First-principles data

r²SCAN predicts that BaCa₃Rh (P6₃/mmc, No. 194) has a Ca quadrupolar coupling constant CQ (absolute value) of 2.03 MHz, a highest Ca NQR frequency of 0.414 MHz, a Rh-site Vzz of -6.97 ×10²¹ V/m² and an asymmetry parameter η of the Rh EFG tensor of 0.00.
r²SCAN predicts that Mg₆MnCrO₈ (P4/mmm, No. 123) has a Curie–Weiss temperature of 41 K.